Calculated properties

| Formula | Space group | Functional | Result |
|---|---|---|---|
| orthorhombic Eu2Pd5Sn4 intermetallic | Cmce, No. 64 | PBE+U | mean atomic volume 23.5 Å³/atom |
| Al2Pb | I4/mmm | GGA-PBE | lattice constant a 3.244 Å; unit-cell edge length c 12.89 Å; density 6.395 g cm⁻³; average nearest-neighbor distance 2.967 Å |